Al2Bi2Ga2S9 (Pbam) by DFT (PBE) → me* 0.21 mₑ